{"formula": "α-cristobalite SiO₂(101) with a single-silanol density of 4.9 nm⁻²", "case": "band of the torsion of OH bonded to Si (mixed with the C-O stretch of O bonded to Al and C; the lower in wavenumber of 2 such; one mode per cell) at the reacting site after the step O-SiMe3* + AlMe2(OiPr) → O-AlMe(OiPr)* + SiMe4 (earlier: SiMe3(NMe2) binds at O-H and loses NMe2 as HNMe2), 1.6 nm² cell", "xc": "rev-vdW-DF2", "remark": "not checked against measurements; the product may have lower forms", "integrated IR absorption intensity per cell, polarised along the surface normal [km/mol]": 1.1}